Simulation summary

Au, (111) film, about 9 Å thick, with Fe for the outermost Au
functional: GGA-PBE
mean distance to the nearest neighbour: 2.651 Å
height between the outermost atoms: 6.029 Å
distance from a replaced site to the nearest atom of the rest of the film: 2.591 Å

2H-tungsten disulfide (space group P6$_{3}$/mmc, no. 194), nanosheet, layer count 1
functional: LDA
remark: doubtful: it includes the strain energy of another functional's geometry
energy of formation: -0.98 eV/atom

theta-Al2O3 (space group C2/m), (001) surface, 16.4 Å film
functional: PET-MAD-S 1.6 (machine-learned potential)
surface energy: 1.72 J/m2
experiment: Al2O3 (phase not stated): mean surface energy 0.905 J/m² (polycrystal)

Al$_{4}$Ba (space group I4/mmm, no. 139), (100) slab, 13.6 Å thick layer
functional: PBEsol+D3(BJ)
work function: 3.51 eV

GST124 (space group R3m, no. 160), S dopant on a Te site (next to 3 Sb), 1 out of 16
functional: GGA-PBE
substitution energy: 0.02 eV

TaMoCo6 (space group P4/mmm), Nb substituting for Mo, 1 in 4
functional: GGA-PBE
substitution energy: -0.63 eV

R8 silicon (space group R$\bar{3}$, no. 148), (10$\bar{1}$1) slab, H-capped slab of thickness 10.5 Å
functional: PET-OMat-S (machine-learned potential)
surface energy relative to the bulk and H2 molecules: 0.045 J/m²

gamma-molybdenum monocarbide (space group P$\bar{6}$m2, no. 187), (11$\bar{2}$0) slab, 7.3 Å thick layer
functional: GGA-PBE
surface energy: 3.33 J/m2

SnWS$_{2}$Se$_{2}$ (space group P3m1, no. 156), Mo dopant on a W site, 1 out of 4
functional: optB88-vdW
density of states within about 0.4 eV of the Fermi level: 0.244 states/eV per atom

PdTa$_{2}$S$_{6}$ (space group C2/m, no. 12), nanosheet, thickness of 2 layers
functional: r²SCAN
work function: 5.57 eV

Sn2Ge2SeS2Te (space group Pm)
functional: rev-vdW-DF2
energy of mixing from Sn2Ge2Se3Te and Sn2Ge2S3Te in the Pm structure: 1.370 meV/atom
hole mass (harmonic mean over directions): 0.642 m_e

δ-molybdenum mononitride (space group P6$_{3}$mc, no. 186), O dopant on a N site (site 2 of 2), 4.17% O doping
functional: LDA
density of states within about 0.4 eV of the Fermi level: 0.386 states/eV per atom

Zn$_{2}$Mg$_{2}$SeTe$_{3}$ (space group Pmm2, no. 25)
functional: GGA-PBE
energy of formation: -0.72 eV/atom

ordered Ge$_{1.5}$Si$_{1.5}$N$_{4}$ (space group P$\bar{6}$, no. 174), neutral antisite Ge on the Si sublattice, 28 atoms per supercell
functional: GGA-PBEsol
mean outward shift of the defect site's first shell of neighbours: 0.077 Å
largest shift of a host atom: 0.087 Å

PbSnMg$_{4}$O$_{8}$ (space group F$\bar{4}$3m, no. 216)
functional: GGA-PBE
birefringence (extraordinary less ordinary index): 0.000

W$_{3}$Ag (space group Fm$\bar{3}$m, no. 225)
functional: vdW-DF-cx
remark: doubtful: the cell and its end members may not have kept one structure
energy of mixing from W and Ag in the Im-3m structure: 671.6 meV/atom